Calculated properties

The reaction O-H* + SiH2I2 → O-SiHI2* + H2 at a full inhibitor layer of (dimethylamino)trimethylsilane (bound by SiMe3(NMe2) + H* → SiC3H9* + C2H7N; 2.8 per nm²) on a-SiO$_{2}$ with an OH site density of 4.1 sites/nm² (surface cell area 1.45 nm²) was studied in r²SCAN+rVV10 (remark: one patch of a glass that a learned potential made; the slab has a lower form), where its reacting H-H distance at the transition state equals 1.07 Å, its reacting Si-O distance at the transition state equals 1.79 Å, its reacting O-H distance at the transition state equals 1.20 Å and its reacting Si-H distance at the transition state equals 1.61 Å.